DFT-PBEsol gives trigonal As2Cd4S [No. 156] a density of states N(E) averaged over approximately EF ± 0.2 eV of 0.090 states/eV per atom.
DFT-PBE predicts that Al2GeSiO7 [Cm] has an average volume per atom of 11 Å3/atom.